First-principles data

BN (space group P-6m2)
functional: r2SCAN
me*: 0.64 m0

rock-salt KCl (space group Fm-3m)
functional: the Bethe-Salpeter equation (on r2SCAN's bands, from G0W0's gap)
calculated E_opt (lowest bright exciton, QP gap from G0W0): 7.41 eV